First-principles data

Formula & Space group & Functional & Remark & Highest zone-center phonon frequency [cm-1] \\
\hline
Y$_{2}$Ga$_{2}$Ge$_{2}$N & No. 139 & PET-OMAD-S (machine-learned potential) & without LO-TO splitting & 493 \\
CoTaMo4 & Cmmm & PET-OMat-S (machine-learned potential) & without LO-TO splitting & 239 \\
NbRh$_{4}$Al & No. 216 & HSE & without LO-TO splitting & 364 \\
BaTeBr$_{6}$ & No. 12 & WC & without LO-TO splitting & 199 \\
neptunium diantimonide & No. 129 & GGA-PBEsol & not the ground state; without LO-TO splitting & 152 \\
LaNiRuSn$_{2}$ & No. 129 & PET-OMat-S (machine-learned potential) & without LO-TO splitting & 222 \\
MnNiCu$_{5}$ & No. 8 & PET-OMat-S (machine-learned potential) & not the ground state; without LO-TO splitting & 261 \\
Sr4N2HBr & R-3m & GGA-PBEsol & without LO-TO splitting & 742 \\